Calculated properties

[PBEsol on rescaled r2SCAN geometries] Ru in P63/mmc, H-N interstitial pair, 96-site supercell, 4.72 Å apart, sharing no host neighbours, H beside 6 Ru, N beside 6 Ru (remark: not checked against measurements): binding energy (positive for attraction) = -0.029 eV
[RPBE on rescaled r2SCAN geometries] Mo in Im-3m, Si-C pair (Si on Mo's site and interstitial C), 108-site supercell, 1.82 Å apart, sharing no host neighbours, C beside 5 Mo (remark: not checked against measurements; the interaction reaches far, so further shells and periodic images may matter): binding energy (positive for attraction) = 0.575 eV